Simulation summary

Task: estimate the DFT (PBEsol) result for potassium tetrafluoroscandate (Cmcm).
Answer: magnetic moment 0.00 μB/atom

Q: What does DFT (r2SCAN) give for Cu₇Sb (P4/mmm)?
A: The magnetic moment is 0.00 μB/atom.

Q: What does DFT (r2SCAN) give for CdMg₂Ca₂ (I4/mmm)?
A: The magnetic moment is 0.00 μB/atom.

Task: estimate the DFT (r2SCAN) result for CaYB8 (Pmmm).
Answer: magnetic moment 0.00 μB/atom

Q: What does PBE0 give for sodium hexafluoroarsenate (R3̄)?
A: The magnetic moment is 0.00 μB/atom.

Task: estimate the DFT (r2SCAN) result for lithium peroxide (Pmmn).
Answer: magnetic moment 0.00 μB/atom

Task: estimate the DFT (r2SCAN) result for MgI2O4F4 (C2/m).
Answer: magnetic moment 0.00 μB/atom

Task: estimate the r2SCAN+rVV10 result for HgNaI (P4/nmm).
Answer: magnetic moment 0.00 μB/atom

Task: estimate the DFT (r2SCAN) result for IrRh₃Sr₂ (R3̄m) (remark: the magnetic order is undecided).
Answer: magnetic moment 0.14 μB/atom

Task: estimate the r2SCAN+rVV10 result for Ir₃ThB₂ (P6/mmm).
Answer: magnetic moment 0.03 μB/atom

Q: What does DFT (r2SCAN) give for BiNa₂K (Fm3̄m)?
A: The magnetic moment is 0.00 μB/atom.

Task: estimate the DFT (r2SCAN) result for TlTh₃C (Pm3̄m).
Answer: magnetic moment 0.00 μB/atom